Calculated properties

[r²SCAN] BaCa3 [P63/mmc]: calculated bandgap energy = 0.00 eV
[HSE06] MnK₂Te₂ [#72]: calculated bandgap energy = 3.30 eV
[GGA-PBE] SnBi₂O₂F₄ [#63]: calculated bandgap energy = 2.87 eV
[HSE06] Cu2CdSnTe4 [Pmn21]: calculated bandgap energy = 0.76 eV
[PBE0] Pb₂BaF₆ [#71]: calculated bandgap energy = 6.58 eV
[r²SCAN] AuNbGe [#62]: calculated bandgap energy = 0.00 eV
[GW (G0W0 from r2SCAN)] CaMg4CdN4 [P-3m1], start: r²SCAN: calculated bandgap energy = 2.61 eV
[r²SCAN] SrAg2Sn2 [I4/mmm]: calculated bandgap energy = 0.00 eV
[r²SCAN] SnRu₂Fe₂Ti₂Sb [#166]: calculated bandgap energy = 0.00 eV
[HSE06] Na₂GeB₃ [#166]: calculated bandgap energy = 1.66 eV
[HSE06] Cu₄K₂S₃ [#193]: calculated bandgap energy = 1.08 eV
[HSE06] CrS [#87]: calculated bandgap energy = 0.38 eV
[r²SCAN] Co2Ni3Al6 [P4/mmm]: calculated bandgap energy = 0.00 eV
[HSE06] Pt₃Tl₂O₄ [#139]: calculated bandgap energy = 0.33 eV
[HSE06] LuKCl₄ [#13]: calculated bandgap energy = 6.74 eV
[HSE06+D3] Hg₃Tl₂Se₃S [#2]: calculated bandgap energy = 1.70 eV
[HSE06] BiCs₂SbO₄ [#5]: calculated bandgap energy = 3.30 eV
[r2SCAN+U] CsO₂ [#71]: calculated bandgap energy = 0.33 eV
[HSE06] Ga₄HgP₄Se [#160]: calculated bandgap energy = 1.64 eV
[r²SCAN] WSrKRbO₅ [#40]: calculated bandgap energy = 3.65 eV
[DD-RSH-CAM with spin-orbit coupling] CsGaS2-mC16 [C2/c]: calculated bandgap energy = 5.59 eV
[an optimally tuned hybrid] VNa₅O₄F₂ [#4]: calculated bandgap energy = 7.49 eV
[r²SCAN] Li₄GeO₄ [#2]: calculated bandgap energy = 4.73 eV
[HSE06] CsTaCl6 [F-43m]: calculated bandgap energy = 3.97 eV
[an optimally tuned hybrid with spin-orbit coupling] TlSr2TaO6 [P21/c]: calculated bandgap energy = 4.15 eV
[HSE06] VBO₄ [#82]: calculated bandgap energy = 4.55 eV
[optB86b-vdW] LiTlF4 [I41/a]: calculated bandgap energy = 2.63 eV
[evGW0] LaSeO₄Br [#12]: calculated bandgap energy = 6.38 eV
[HSE06] Ge4SbAsTe4 [R-3m]: calculated bandgap energy = 0.00 eV
[r²SCAN] CsBrCl₂ [#205]: calculated bandgap energy = 3.02 eV
[GW (G0W0 from r2SCAN)] CaSr₃SiI₄ [#12], start: r²SCAN: calculated bandgap energy = 1.23 eV
[GGA-PBEsol] Ba₂Na₁₀O₇ [#8]: calculated bandgap energy = 1.77 eV